Rh$_2$CuAl$_9$ intermetallic (P$\bar{3}$m1) was studied in PET-OMat-S (machine-learned potential), where its lowest zone-center optical phonon frequency (negative if imaginary) equals 93.85 1/cm.